Formula, Method, Remark, Activation energy from the adsorbed reactant [eV]
CH3C(CH)OH(a) → CH2C(CH)OH(a) + H(a) on the Ru(10-11) facet, optB88-vdW//rev-vdW-DF2, the same calculation in rev-vdW-DF2 missed its lab check, 0.64
CH2CHCH2(a) → CH2CHCH(a) + H(a) on the Mo(110) facet, RPBE//rev-vdW-DF2, -, 0.57